Simulation summary

## vanadium tantalum niobium carbide (VTaNbC₃) [Imm2]
PBEsol results
longitudinal sound speed in the polycrystalline material: 7.927 km s⁻¹
polycrystalline shear wave velocity: 4.702 km s⁻¹
Debye temperature derived from elastic moduli: 712.0 K

## intermetallic FeCo₄Pd [P2/m]
PBEsol results
longitudinal sound speed in the polycrystalline material: 6.082 km s⁻¹
polycrystalline shear wave velocity: 3.225 km s⁻¹
Debye temperature derived from elastic moduli: 476.8 K

## ordered Hf₀.₅Zr₀.₅TiN [Pm]
PBEsol results
longitudinal sound speed in the polycrystalline material: 6.522 km s⁻¹
polycrystalline shear wave velocity: 3.593 km s⁻¹
Debye temperature derived from elastic moduli: 497.9 K

## Y₄Te₃SeF₄ [Cm]
PBEsol results
longitudinal sound speed in the polycrystalline material: 4.201 km s⁻¹
polycrystalline shear wave velocity: 2.111 km s⁻¹
Debye temperature derived from elastic moduli: 248.2 K

## intermetallic TiAlCo₄ [F4̄3m]
MACE-MPA-0 (machine-learned potential) results
longitudinal sound speed in the polycrystalline material: 6.394 km s⁻¹
polycrystalline shear wave velocity: 3.189 km s⁻¹
Debye temperature derived from elastic moduli: 463.4 K

## CsRb2As [Fm-3m]
PET-OMAD-S (machine-learned potential) results
longitudinal sound speed in the polycrystalline material: 2.377 km s⁻¹
polycrystalline shear wave velocity: 1.322 km s⁻¹
Debye temperature derived from elastic moduli: 130.8 K

## intermetallic Zr₃Ti₃AgIn [R3]
HSE06 results
longitudinal sound speed in the polycrystalline material: 5.291 km s⁻¹
polycrystalline shear wave velocity: 3.004 km s⁻¹
Debye temperature derived from elastic moduli: 368.6 K

## intermetallic MgScCu₃Ag [R3m]
PBEsol results
longitudinal sound speed in the polycrystalline material: 5.145 km s⁻¹
polycrystalline shear wave velocity: 2.745 km s⁻¹
Debye temperature derived from elastic moduli: 368.4 K

## intermetallic TiNiCuZn [F4̄3m]
PET-OMat-S (machine-learned potential) results
longitudinal sound speed in the polycrystalline material: 5.081 km s⁻¹
polycrystalline shear wave velocity: 2.302 km s⁻¹
Debye temperature derived from elastic moduli: 328.3 K

## K4PdPtS4 [Cm]
HSE06 results
longitudinal sound speed in the polycrystalline material: 3.829 km s⁻¹
polycrystalline shear wave velocity: 1.978 km s⁻¹
Debye temperature derived from elastic moduli: 225.2 K

## CaCu4Sn [F-43m]
MACE-MPA-0 (machine-learned potential) results
longitudinal sound speed in the polycrystalline material: 4.076 km s⁻¹
polycrystalline shear wave velocity: 2.044 km s⁻¹
Debye temperature derived from elastic moduli: 271.1 K

## magnesium molybdenum sulfide (MgMo₂S₄) [Fd3̄m]
PET-MAD-S 1.6 (machine-learned potential) results
longitudinal sound speed in the polycrystalline material: 4.938 km s⁻¹
polycrystalline shear wave velocity: 1.081 km s⁻¹
Debye temperature derived from elastic moduli: 138.3 K

## MgSiAsP [I2₁2₁2₁]
r²SCAN results
longitudinal sound speed in the polycrystalline material: 6.337 km s⁻¹
polycrystalline shear wave velocity: 3.442 km s⁻¹
Debye temperature derived from elastic moduli: 407.9 K

## TiRu2 [Fd-3m]
SevenNet-0 (machine-learned potential) results
longitudinal sound speed in the polycrystalline material: 4.882 km s⁻¹
polycrystalline shear wave velocity: 1.475 km s⁻¹
Debye temperature derived from elastic moduli: 201.6 K

## K3Sc3Te5Se [Cm]
PBEsol results
longitudinal sound speed in the polycrystalline material: 3.724 km s⁻¹
polycrystalline shear wave velocity: 2.159 km s⁻¹
Debye temperature derived from elastic moduli: 228.8 K

## Ga₂La₆NO [Fm3̄m]
PET-OMAD-S (machine-learned potential) results
longitudinal sound speed in the polycrystalline material: 3.842 km s⁻¹
polycrystalline shear wave velocity: 1.928 km s⁻¹
Debye temperature derived from elastic moduli: 219.9 K